Calculated properties

LuI<sub>3</sub> [P6<sub>3</sub>/m], shear strain of +1.8% between the [0001] and [11-20] directions by HSE06+D3 -> calculated energy gap 3.34 eV; vs experimental value: unstrained LuI3 (R-3): band gap = 4.2 eV
MoAl2 [P6422] by PBEsol+DMFT -> calculated energy gap 0.00 eV; vs experimental value: MoAl2 (phase not stated): band gap = 0 eV (metallic, no gap)
K<sub>2</sub>SrPbSi<sub>2</sub>O<sub>7</sub> [P3], at the lattice parameters of K<sub>2</sub>SrPbGe<sub>2</sub>O<sub>7</sub> by MN12-SX -> calculated energy gap 4.27 eV
Pd<sub>4</sub>Ge [P4/nbm] by HSEsol -> calculated energy gap 0.00 eV